DFT results

DFT (PBE) predicts that Mn4CoC2P in I4/mcm has an average volume per atom of 9.1 Å³/atom.